GGA-PBEsol run on Be-doped rock-salt MgO (2 Be replacing Mg in 16 formula units), single quasirandom atomic arrangement, relaxed to σij = 0 (remark: not checked against measurements) finished: E − [0.875 E(rs-MgO) + 0.125 E(wz-BeO)] = 176.8 meV per formula unit